{"formula": "gaseous Si(iBu)Cl3⁺", "case": "doublet, cation of: trichloro(isobutyl)silane", "xc": "ωB97X-D3(BJ)", "Hirshfeld charge on the Si atom [e]": 0.42, "Hirshfeld charge on the isobutyl ligand [e]": 0.51, "Hirshfeld charge on each Cl atom [e]": 0.02, "Hirshfeld spin population on the Si atom": 0.14, "Hirshfeld spin population on the isobutyl ligand": 0.68, "Hirshfeld spin population on each Cl atom": 0.06}
{"formula": "amorphous InGaZnO4 (cooled at 270 K/ps)", "case": "O atom (bonded to 3 In and 1 Zn; 3.21 Å from the defect) at interstitial H (charge +1; as a hydroxyl; nearest metals In at 2.6 Å, In at 2.7 Å, In at 2.8 Å, Ga at 2.8 Å and Zn at 2.9 Å)", "xc": "LAK on r²SCAN geometries", "remark": "such values missed their lab check; a learned potential made the glass; includes a lasting rearrangement of the glass", "quadrupole coupling C_Q of ¹⁷O [MHz]": 2.41}
{"formula": "the reaction Al(C2H5)(dmap)* → Al(C2H5)* + dmap* on Al/Ni-terminated NiAl(110)", "case": "dmap: 1-dimethylamino-2-propoxide", "xc": "harmonic transition-state theory on rev-vdW-DF2", "remark": "this method missed its lab check on barriers; DFT didn't follow the whole path", "log10 of the forward rate constant in s⁻¹ (200 °C)": 1.5, "log10 of the forward rate constant in s⁻¹ (300 °C)": 3.5, "log10 of the forward rate constant in s⁻¹ (400 °C)": 4.9, "log10 of the backward rate constant in s⁻¹ (300 °C, per site at unit coverages)": 9.5}
{"formula": "wurtzite AlN alloyed with B at 4.17% of the cation sites", "case": "(0001) film at +1% biaxial strain, one quasi-random Al46B2N48 cell", "xc": "HSE06 on r²SCAN+rVV10 geometries", "remark": "this method missed its lab check", "calculated band gap (counting any defect levels) [eV]": 5.46}
{"formula": "pair of neutral Cd and Hg atoms in vacuum", "case": "lowest electronic state found", "xc": "scalar-relativistic r²SCAN", "highest occupied orbital energy (1.5 Å apart) [eV]": -3.90, "highest occupied orbital energy (1.6 Å apart) [eV]": -4.05, "highest occupied orbital energy (1.8 Å apart) [eV]": -4.34, "highest occupied orbital energy (2 Å apart) [eV]": -4.55, "highest occupied orbital energy (2.2 Å apart) [eV]": -4.73, "highest occupied orbital energy (2.4 Å apart) [eV]": -4.90}
{"formula": "scission of surface-bound Mo(C6H6)(CO)3 into surface-bound Mo(C6H6)(CO)2 and CO on Mo(110) predosed with O to 11.4 atoms/nm²", "case": "1.75 nm² cell", "xc": "optB88-vdW//rev-vdW-DF2", "remark": "the same calculation in rev-vdW-DF2 missed its lab check on clean surfaces' barriers; the layer has a lower arrangement that the search missed; the layer rearranges into a higher form than its reference, and a lower one may exist; the clean surface's cell may differ in width", "energy of the transition state less that on the clean surface, both relative to the gas [eV]": 3.21}
{"formula": "gas-phase ligand exchange Rh(acac)(cod) + Zn(C2H5)2 → Rh(C2H5)(cod) + Zn(C2H5)(acac)", "case": "acac: acetylacetonate, cod: 1,5-cyclooctadiene", "xc": "transition-state theory with Eckart tunneling on ωB97M-V//ωB97X-D3(BJ)", "remark": "not checked against measurements; part of the path wasn't followed, so the barrier may be higher", "log10 of the reaction probability per collision (100 °C, high-pressure limit)": -9.0, "log10 of the reaction probability per collision (200 °C, high-pressure limit)": -8.6, "log10 of the reaction probability per collision (300 °C, high-pressure limit)": -8.4, "log10 of the reaction probability per collision (400 °C, high-pressure limit)": -8.2}
{"formula": "the reaction PFO* → PF* + O* on Ru(0001)", "xc": "harmonic transition-state theory on RPBE//rev-vdW-DF2", "log10 of the forward rate constant in s⁻¹ (200 °C)": 1.7, "log10 of the forward rate constant in s⁻¹ (300 °C)": 3.7, "log10 of the forward rate constant in s⁻¹ (400 °C)": 5.1, "log10 of the backward rate constant in s⁻¹ (300 °C, per site at unit coverages)": -0.7}
{"formula": "nickel disilicide", "sg": "Fm-3m", "case": "Ti at the Si position (Ti(Si))", "xc": "LAK + defect scattering theory", "remark": "not checked against measurements; the real crystal may never be dilute in its defects", "residual resistivity in the dilute limit [μΩ cm per at.%]": 18.2}
{"formula": "surface reaction SiH2N(CH3)2* → N(CH3)2* + SiH2* on the Si termination of HfSi(210) indexed with b < c < a", "xc": "rev-vdW-DF2", "remark": "not checked against measurements", "reaction energy (each species adsorbed separately) [eV]": 0.42}
{"formula": "sublimation 1/2 Al2(C5H10N)2H4(s) → AlC5H12N(g) (C5H10N has SMILES C1CC[N-]CC1)", "case": "molecular crystal, space group P21/c, 2 formula units per primitive cell", "xc": "r²SCAN+rVV10//rev-vdW-DF2", "remark": "the same calculation in rev-vdW-DF2 missed its lab check on differences between like compounds", "static sublimation energy (no vibrations) [kJ/mol]": 179.6, "sublimation enthalpy at 298 K [kJ/mol]": 173.1}
{"formula": "bare Cu(111) surface", "case": "tricarbonyl(trimethylenemethane)ruthenium adsorbed on a full inhibitor layer of 1-hexyne (bound by BuCCH → C6H9* + ½ H2; 6.1 per nm²), 1.48 nm² cell", "xc": "r²SCAN+rVV10", "shortest distance from the molecule's O to an inhibitor's H [Å]": 2.71, "height of the precursor's Ru above the undisturbed layer's top heavy atom [Å]": 4.0, "net Bader charge of the adsorbed molecule [e]": -0.01}
{"formula": "gaseous TiCl(OMe)", "case": "name: chloro(methoxo)titanium", "xc": "binary-encounter-Bethe (BEB) theory on Hartree-Fock orbitals with an ωB97M-V threshold", "remark": "not checked against measurements; Hartree-Fock's electronic state may differ from DFT's", "peak total electron-impact ionization cross section [Å²]": 11.1, "electron energy at the peak of the ionization cross section [eV]": 77}
{"formula": "amorphous TiO2 with 4.1 OH per nm²", "case": "reaction O-H* + MoO2Cl2 → O-MoO2Cl* + HCl at a full inhibitor layer of aniline (bound by aniline + OH* → C6H6N* + H2O; 2.7 per nm²), less one molecule per cell,, 1.46 nm² cell", "xc": "r²SCAN+rVV10", "remark": "not checked against measurements; one patch of a glass that a learned potential made", "transition-state energy (relative to the separated reactants) [eV]": -0.46, "activation barrier (from the adsorbed state) [eV]": 0.99, "shift of the transition-state energy by the inhibitor (inhibited less uninhibited surface, each at its best site) [eV]": 0.40, "reaction energy (from the separated reactants to the adsorbed products) [eV]": -1.00, "reaction energy (from the separated reactants to the separated products) [eV]": -0.52}
{"formula": "thermal ALD of MoSi2 on Si-terminated tetragonal MoSi2(112) from MoO2Br2, then SiH3CH3", "case": "doses: 10 Pa for 2 s then 100 Pa for 10 s, with 5 s purges", "xc": "a mean-field microkinetic model on rev-vdW-DF2 (worse than guessing on published processes)", "remark": "this model missed its lab check; some by-products' volatility is assumed; saturation is unsure, as dense layers rebuild the surface; no growth of MoSi2, with solid SiO2 favoured; that may be false, as this functional puts deposition too far uphill", "net Mo growth per cycle (100 °C) [atoms/nm²]": 0.00, "net Si growth per cycle (100 °C) [atoms/nm²]": 0.00, "net Mo growth per cycle (200 °C) [atoms/nm²]": 0.00, "net Si growth per cycle (200 °C) [atoms/nm²]": 0.00}
{"formula": "indium zinc oxide (amorphous, 1 In per 2 Zn)", "case": "O atom (bonded to 1 In and 3 Zn; 2.21 Å from the defect) at interstitial H (charge +1; as a hydroxyl; nearest metals Zn at 2.4 Å, Zn at 2.6 Å, Zn at 2.6 Å, In at 2.7 Å and Zn at 2.8 Å)", "xc": "r2SCAN", "remark": "such values missed their lab check; a learned potential made the glass", "quadrupole coupling C_Q of ¹⁷O [MHz]": 2.50, "field-gradient asymmetry η": 0.72}
{"formula": "a-In–Ga–Zn–O with cation ratio In:Ga:Zn = 5:1:6", "case": "nearest metal to an H on metal at an O vacancy holding one H (charge +1)", "xc": "LAK on r²SCAN geometries", "remark": "such values missed their lab check; a learned potential made the glass", "size of the quadrupole coupling C_Q of ⁷¹Ga (mean over 4 sites where that is Ga) [MHz]": 14.8, "size of the quadrupole coupling C_Q of ⁷¹Ga (lowest of 4 sites where that is Ga) [MHz]": 13.4, "size of the quadrupole coupling C_Q of ⁷¹Ga (highest of 4 sites where that is Ga) [MHz]": 16.5, "scatter (1σ) of the size of the quadrupole coupling C_Q of ⁷¹Ga (over 4 sites where that is Ga) [MHz]": 1.5}
{"formula": "Cu self-diffusion along the coincidence interface of Cu(111) with C-terminated 3C-SiC(-1-1-1)", "case": "matched at 13:9 surface cells, rotated by 13.9°, SiC strained by -1.4% and -1.4%", "xc": "PBEsol", "remark": "the same calculation in r2SCAN missed its lab check; an idealized interface; may depend on the cell's width", "activation energy in the easiest direction minus the bulk's [eV]": -0.78}
{"formula": "amorphous Al2O3 with 7.2 OH per nm², carrying the product of O-H* + RuO4 → O-RuO3(OH)*", "case": "reaction RuO3(OH)* + H2 → (RuO3(OH)·H2)* (with its H-H bond parted), 1.11 nm² cell", "xc": "optB88-vdW//r²SCAN+rVV10", "remark": "not checked against measurements; one patch of a glass that a learned potential made; the slab has a lower form", "activation barrier (from the adsorbed state) [eV]": 0.18, "transition-state energy (relative to the separated reactants) [eV]": 0.04, "reaction energy (from the separated reactants to the adsorbed products) [eV]": -3.08}
{"formula": "Pt adatom on free-standing monolayer 2H-WSe2", "xc": "r²SCAN+rVV10", "remark": "not checked against measurements", "binding energy of the free neutral atom to the sheet (positive if bound) [eV]": 2.69}
{"formula": "an isolated pair of neutral Zn and Y atoms", "case": "lowest electronic state found, spin-unrestricted", "xc": "scalar-relativistic CCSD(T)", "remark": "unlike r2SCAN's", "net number of unpaired spins (0.6 Å apart)": 3, "net number of unpaired spins (1.2 Å apart)": 1, "net number of unpaired spins (1.3 Å apart)": 1, "net number of unpaired spins (1.4 Å apart)": 1, "net number of unpaired spins (2.6 Å apart)": 1}
{"formula": "OH⁻ formation from IrO(OH) by gas-phase DEA with loss of neutral IrO", "xc": "r²SCAN-D4//ωB97X-D3(BJ)", "remark": "not checked against measurements; a ground state's spin is unsure", "thermochemical threshold energy at 0 K [eV]": 3.04}
{"formula": "diamond cubic silicon", "case": "As in an interstitial position (As(i)), charge +1, no free-carrier scattering, 1e20 defects/cm³, 300 K, relaxation-time approximation", "xc": "HSE06 (partly with r²SCAN force constants) + T-matrix and Boltzmann transport", "remark": "the same calculation in r2SCAN missed its lab check on dopants that give free carriers; from a small supercell, whose images affect the defect strongly", "phonon frequency (below which 50% of the heat is carried) [THz]": 1.1, "phonon mean free path (below which 50% of the heat is carried) [nm]": 2200}
{"formula": "bare W(110) surface", "case": "reaction [C6H4N3]H* + HfCp(NMe2)3 → [C6H4N3]Hf(C5H5)(NMe2)2* + HNMe2 (HfCp(NMe2)3 = (cyclopentadienyl)tris(dimethylamido)hafnium) at a full inhibitor layer of benzotriazole (bound by benzotriazole → C6H5N3*; 2.0 per nm²), 1.48 nm² cell", "xc": "optB88-vdW//r²SCAN+rVV10", "remark": "not checked against measurements; a spectator ligand has slipped on or left its metal; from a constrained structure, not a true saddle", "transition-state energy (relative to the separated reactants) [eV]": -0.06, "activation barrier (from the adsorbed state) [eV]": 1.28}